Computed values

| compound | symmetry | case | theory | result |
|---|---|---|---|---|
| ZnSb2O6 | P42/mnm | - | AMSET without the carriers' screening of phonons (r2SCAN's bands fitted to HSE06's, with spin-orbit coupling) | POP share of the total electron scattering rate at 900 K (pure crystal) 98 %; n-type power factor anisotropy at 900 K (AMSET, best-axis peak over worst-axis value at the same doping) 1.2; AMSET-calculated best-axis power factor (PF) at 900 K, maximized over electron concentration 3.1 μW/(cm K²); electrical conductivity at an electron concentration of 10¹⁹ cm⁻³ and 900 K (AMSET) 29 S/cm; electron drift mobility μ computed using AMSET at a carrier density of 10¹⁹ cm⁻³ and 900 K 18 cm2/V·s |
| BiMgO3 | R3 | - | AMSET without the carriers' screening of phonons (r2SCAN's bands fitted to HSE06's, with spin-orbit coupling) | POP share of the total electron scattering rate at 900 K (pure crystal) 98 %; n-type power factor anisotropy at 900 K (AMSET, best-axis peak over worst-axis value at the same doping) 2.3; AMSET-calculated best-axis power factor (PF) at 900 K, maximized over electron concentration 3.1 μW/(cm K²); electrical conductivity at an electron concentration of 10¹⁹ cm⁻³ and 900 K (AMSET) 3 S/cm; electron drift mobility μ computed using AMSET at a carrier density of 10¹⁹ cm⁻³ and 900 K 2 cm2/V·s |
| Bi3Mo2AsO12 | P1 | - | AMSET without the carriers' screening of phonons (r2SCAN's bands fitted to HSE06's, with spin-orbit coupling) | POP share of the total electron scattering rate at 900 K (pure crystal) 87 %; n-type power factor anisotropy at 900 K (AMSET, best-axis peak over worst-axis value at the same doping) 11.1; AMSET-calculated best-axis power factor (PF) at 900 K, maximized over electron concentration 4.4 μW/(cm K²); electrical conductivity at an electron concentration of 10¹⁹ cm⁻³ and 900 K (AMSET) 1 S/cm; electron drift mobility μ computed using AMSET at a carrier density of 10¹⁹ cm⁻³ and 900 K 1 cm2/V·s |
| ZnTeO4 | P2/c | - | AMSET without the carriers' screening of phonons (r2SCAN's bands fitted to HSE06's, with spin-orbit coupling) | POP share of the total electron scattering rate at 900 K (pure crystal) 98 %; n-type power factor anisotropy at 900 K (AMSET, best-axis peak over worst-axis value at the same doping) 1.4; AMSET-calculated best-axis power factor (PF) at 900 K, maximized over electron concentration 2.8 μW/(cm K²); electrical conductivity at an electron concentration of 10¹⁹ cm⁻³ and 900 K (AMSET) 22 S/cm; electron drift mobility μ computed using AMSET at a carrier density of 10¹⁹ cm⁻³ and 900 K 14 cm2/V·s |
| Cu2S | P43212 | temperature: 900, bands: hse06, carriers: electrons, doping: 19 | AMSET (r2SCAN's bands fitted to HSE06's, with spin-orbit coupling) | POP share of the total electron scattering rate at 900 K (pure crystal) 89 %; intrinsic electron–polar-phonon scattering rate at 900 K 47.4 per ps; electrical conductivity at an electron concentration of 10¹⁹ cm⁻³ and 900 K (AMSET) 268 S/cm; AMSET thermopower at n = 10¹⁹ cm⁻³ and T = 900 K -260 μV K⁻¹ |